DFT results

Task: estimate the r2SCAN result for H interstitial near the m-HfO<sub>2</sub>(001)/a-SiO<sub>2</sub> interface (amorphous SiO<sub>2</sub> layer, 3.2 Å away from interface 2, bonded to 1 oxygen when the charge is +1 and to 1 silicon when it is -1) (remark: one site in one model; a metastable level in HSE06; its depth differs with its charge; the same calculation in HSE06 missed its lab check).
Answer: (0/-1) charge transition level above the VBM of monoclinic HfO<sub>2</sub> 2.56 eV